DFT results

[r²SCAN, against HSE06's band edges] BaSrScAlPo5 (Cmc21), interstitial H: formation energy of interstitial H⁺ at the valence-band top, from H2 gas = 1.16 eV